{"formula": "titanium trialuminide", "sg": "I4/mmm, tetragonal", "case": "Au dopant on a Ti site", "xc": "optB86b-vdW on r2SCAN geometries", "remark": "not checked against measurements", "heat of solution of gold (references: bulk Au and bulk Ti) [eV]": 1.52}